First-principles data

We ran DFT-PBE on 24R-SiC (space group R3m) (+2.4% biaxial strain in the (0001) plane) and found that its a-axis lattice constant is 3.170 Å, its c-axis length is 60.46 Å, its mass per unit volume is 3.038 g/cc, its mean nearest-neighbour distance is 1.903 Å, its minimum first-shell coordination distance d_min of Si is 1.901 Å and its maximum distance from Si to its first-shell neighbors is 1.933 Å. Experiment gives unstrained SiC (21R, R3m) a = 3.073, c = 52.78 Å. Experiment gives unstrained SiC (phase not stated) a density of 3.21 g/cm³ (pore-free).
When La3YO6 (space group P3m1, trigonal) is calculated with DFT-PBE, the a-axis lattice constant is 3.877 Å, the c-axis length is 12.22 Å, the mass per unit volume is 6.281 g/cc and the mean nearest-neighbour distance is 2.383 Å.